Calculated properties

Pt3Cu5 (No. 65) by DFT-HSE06 → calculated band gap Eg 0.00 eV